manganese titanium oxide (Mn7Ti2O18) (#12), double counting: following, kelvin: 600 by PBEsol+DMFT at 600 K => magnetic-ion contribution to the states at the poorer edge of the DMFT gap (0 if there is no gap or a wide band sets it) 55 %
Na2CaCrRe2B6P12 (#8), (001) surface, non-spin-polarized by r2SCAN (remark: may be polar) => E_surf 1.78 J m⁻²
Si (#74) by r2SCAN, without spin-orbit coupling, averaged at 300 K, over all directions => average effective mass of holes 0.38 m_e [measured: Si (Fd-3m): hole mass = 0.55 m_e (density-of-states)]
ReIr intermetallic (#187) by r2SCAN => ΔHf -0.21 eV atom⁻¹